Calculated properties

Within PBEsol ΔSCF on r2SCAN geometries, As on Ga's site next to Ga on As's site in zinc-blende GaAs (F-43m) (charge 0, atom: As with 4 Ga at 2.44 to 2.49 Å, 3.9 Å from the defect) (remark: such values missed their lab check; one k-point can split like atoms by about 0.3 eV) is found to have an As 3d XPS chemical shift relative to the defect-free host of -0.15 eV.